Calculated properties

Within r²SCAN+U, Sr₅Fe₄MoO₁₅ (C2/m) is found to have a distance between the nearest iron and oxygen atoms of 1.90 Å, a distance between the nearest molybdenum and oxygen atoms of 1.90 Å and a distance between the nearest strontium and oxygen atoms of 2.69 Å. NaBaAuSnS₄ (I4̄) was studied in r²SCAN+rVV10, where its distance between the nearest tin and sulfur atoms equals 2.40 Å, its distance between the nearest gold and sulfur atoms equals 2.54 Å, its distance between the nearest sodium and sulfur atoms equals 2.73 Å and its distance between the nearest barium and sulfur atoms equals 3.31 Å. Within r²SCAN, Y₈NiZn₂ (C2/m) is found to have a distance between the nearest yttrium and zinc atoms of 2.83 Å and a distance between the nearest yttrium and nickel atoms of 2.92 Å. Within r²SCAN, V2Cr4Ga3C3 (C2/c) is found to have a distance between the nearest chromium and carbon atoms of 1.98 Å, a distance between the nearest vanadium and carbon atoms of 2.00 Å and a distance between the nearest chromium and gallium atoms of 2.64 Å. SrBi4Si3O13 (P63) was studied in r²SCAN, where its distance between the nearest silicon and oxygen atoms equals 1.62 Å, its distance between the nearest bismuth and oxygen atoms equals 2.19 Å and its distance between the nearest strontium and oxygen atoms equals 2.57 Å. C₄H₈ClCuOS (P2₁/c) was studied in r²SCAN+rVV10, where its distance between the nearest hydrogen and carbon atoms equals 1.09 Å, its distance between the nearest carbon and oxygen atoms equals 1.42 Å, its distance between the nearest carbon and sulfur atoms equals 1.82 Å, its distance between the nearest copper and sulfur atoms equals 2.21 Å and its distance between the nearest copper and chlorine atoms equals 2.35 Å. Within r²SCAN+rVV10, C₃H₈MgN₂O₆ (P2₁2₁2₁) is found to have a distance between the nearest nitrogen and hydrogen atoms of 1.02 Å, a distance between the nearest hydrogen and carbon atoms of 1.10 Å, a distance between the nearest carbon and oxygen atoms of 1.25 Å and a distance between the nearest magnesium and oxygen atoms of 2.03 Å. Nb₆FeGa₂ (P6̄2m) was studied in r²SCAN, where its distance between the nearest niobium and iron atoms equals 2.47 Å and its distance between the nearest niobium and gallium atoms equals 2.74 Å.